{"formula": "Y3C4S", "sg": "Immm, no. 71", "xc": "r2SCAN meta-GGA", "V/N [Å³/atom]": 15.9}
{"formula": "Sc3Se2Br5", "sg": "C2/m, no. 12", "xc": "rev-vdW-DF2", "V/N [Å³/atom]": 27.8}